compound & space group & system & method & result \\
\hline
Ti3ZnN & P63/mmc, hexagonal & (10-10) slab, thickness t = 4.9 Å & DFT-HSE06 & work function 4.28 eV \\
PtAg2 & P2/m, monoclinic & (001) slab, thickness t = 12.3 Å & r2SCAN+SOC & work function 4.54 eV \\
Ba4Mg4As3PO2 & Amm2, orthorhombic & - & DFT-PBEsol & energy of mixing from Ba2Mg2As2O and Ba2Mg2P2O in the I4/mmm structure 1.935 meV/atom \\
Cu7P & Fm-3m, cubic & - & DFT (LDA) & density of states within about 0.4 eV of the Fermi level 0.271 states/eV per atom \\